According to TASK, cubic Mg2GeS4 in Fd-3m, no. 227 has a CBM effective mass of 0.22 m0.
At the DFT (PBEsol) level, trigonal Sr2BaSb2 in P-3m1, no. 164 (remark: doubtful: two programs disagree under PBEsol) shows a CBM effective mass of 0.54 m0.
At the r2SCAN meta-GGA level, monoclinic ZnAg2SiS2Se2 in C2, no. 5 shows a CBM effective mass of 0.18 m0.
At the r2SCAN meta-GGA level, monoclinic Zn2Rb2OSe2 in C2/m, no. 12 shows a CBM effective mass of 0.24 m0.